Q: What does r2SCAN on r2SCAN+rVV10 geometries give for one H2 molecule in a-SiO2 (at one cell's bottleneck, in a ring of 7 Si and 7 O atoms, centred 2.05 Å from the nearest atom of the undisturbed glass, closest contact H to O 2.40 Å) (remark: not checked against measurements; a learned potential made the glass)?
A: The E_a for permeation (highest transition state on the easiest route through the glass vs. the free gas) is 0.37 eV and the migration barrier from the lowest-energy site to the highest saddle point on the most favorable path through the glass is 0.41 eV.

Q: What does r2SCAN+rVV10 give for one CO molecule in OSG (SiCOH) with two methyl groups per three Si atoms (modeled as Si27C18O45H54) (at one cell's bottleneck, centred 2.22 Å from the nearest atom of the undisturbed glass, closest contact C to H 2.38 Å) (remark: not checked against measurements; the glass is a bond-switching model; a lower path may be missing; the top is approximate, as no saddle converged)?
A: The E_a for permeation (highest transition state on the easiest route through the glass vs. the free gas) is 0.03 eV, the migration barrier from the lowest-energy site to the highest saddle point on the most favorable path through the glass is 0.34 eV and the ZPE correction to the permeation barrier is 0.03 eV.

Task: estimate the r2SCAN+rVV10 result for one NH3 molecule in amorphous SiO2 with one OH group per six Si atoms (Si36O75H6 model) (at one cell's bottleneck, in a ring of 9 Si and 9 O atoms, centred 1.73 Å from the nearest atom of the undisturbed glass, closest contact H to O 1.88 Å) (remark: not checked against measurements; the glass is a bond-switching model).
Answer: E_a for permeation (highest transition state on the easiest route through the glass vs. the free gas) 0.23 eV, migration barrier from the lowest-energy site to the highest saddle point on the most favorable path through the glass 1.02 eV and ZPE correction to the permeation barrier 0.17 eV